Computed values

HfNb3Co8 (R3m) | r2SCAN meta-GGA | elastic constant C11 344 GPa | elastic constant C12 143 GPa | elastic constant C13 124 GPa | elastic constant C33 343 GPa | elastic constant C44 74.5 GPa | elastic constant C14 -25.7 GPa